Computed values

crystal & case & functional & remark & result \\
\hline
H2 adsorbed on Ir(111) precovered with 1.9 CH2CHCH2 per nm² & 1.03 nm² cell & r²SCAN+rVV10//rev-vdW-DF2 & the same calculation in rev-vdW-DF2 missed its lab check on clean surfaces & adsorbate binding energy (negative = attractive) -0.08 eV; weakening of adsorption relative to the clean surface (positive if weaker) -0.03 eV \\
oxygen adatom on bare amorphous Al2O3 & coverage 0.90 per nm² & ωB97M-V//r²SCAN+rVV10 & not checked against measurements; one small patch, and a learned potential made the glass & electronic adsorption energy ΔE_ads, exothermic negative -2.14 eV; binding energy relative to ½ O2 (negative = more stable than ½ O2) 0.54 eV \\
adsorbed C2H4 on clean InP(110) & coverage 0.68 per nm², intact & RPBE-D3//r²SCAN+rVV10 & the same calculation in r2SCAN+rVV10 missed its lab check & electronic adsorption energy ΔE_ads, exothermic negative -0.44 eV \\
Ni(tmeda)Cl2 adsorbed on Ni/Si-terminated NiSi(111) precovered with 2.6 Si per nm² & 1.54 nm² cell, tmeda: tetramethylethylenediamine & optB88-vdW//rev-vdW-DF2 & the same calculation in rev-vdW-DF2 missed its lab check on clean surfaces; an adsorbed state may be short-lived & adsorbate binding energy (negative = attractive) -2.02 eV \\
MeOH adsorbed on Mo(110), with half a layer of O in threefold hollows (2×1) & coverage 0.89 per nm², intact & RPBE & not checked against measurements & electronic adsorption energy ΔE_ads, exothermic negative -0.21 eV \\
Pt(MeCp)Me3 adsorbed on fluorinated monoclinic HfO2(001), with 7.6 bridging F per nm² & coverage 0.95 per nm², intact & HSE06-D3//r²SCAN+rVV10 & not checked against measurements; one of several forms of this termination; the surface is metastable, as it has a lower form & electronic adsorption energy ΔE_ads, exothermic negative -1.06 eV \\
InMe3 adsorbed on β-Si3N4(0001) with 6.0 F and 6.0 NH per nm² & coverage 0.67 per nm², intact & r²SCAN+rVV10 & not checked against measurements & electronic adsorption energy ΔE_ads, exothermic negative -0.59 eV \\
CH4 adsorbed on Ru(0001) precovered with 13.8 CH per nm² & 1.02 nm² cell & optB88-vdW//rev-vdW-DF2 & the same calculation in rev-vdW-DF2 missed its lab check on clean surfaces & adsorbate binding energy (negative = attractive) -0.19 eV; weakening of adsorption relative to the clean surface (positive if weaker) -0.03 eV \\
AlCl3 on the mono-H-terminated diamond(100)-(2×1) surface, one H per dimer atom & coverage 0.99 per nm², intact & RPA+rSE@PBEsol//r²SCAN+rVV10 & not checked against measurements; counts from the monomer, though the vapour can be largely dimers & electronic adsorption energy ΔE_ads, exothermic negative -0.43 eV \\
trimethylchlorosilane (TMCS) adsorbed on clean Rh(111) & coverage 1.01 per nm², intact & r²SCAN+rVV10 & this method missed its lab check; at best metastable, as a reacted form is lower in r2SCAN+rVV10 & electronic adsorption energy ΔE_ads, exothermic negative -0.89 eV \\
acetylacetone (enol) adsorbed on α-cristobalite SiO2(101) with 2.4 OSiMe3 and 2.4 OH per nm² & coverage 0.61 per nm², intact & RPA+rSE@PBEsol//r²SCAN+rVV10 & not checked against measurements; distant slab atoms move, so it may depend on the cell's size; one of several forms of this termination; at best metastable, as a reacted form is lower in r2SCAN+rVV10 & electronic adsorption energy ΔE_ads, exothermic negative -0.74 eV \\
adsorbed HfCl4 on clean RuAl(110) & coverage 1.00 per nm², intact & rev-vdW-DF2 & the same calculation in r2SCAN+rVV10 missed its lab check; at best metastable, as a reacted form is lower in r2SCAN+rVV10 & electronic adsorption energy ΔE_ads, exothermic negative -2.21 eV \\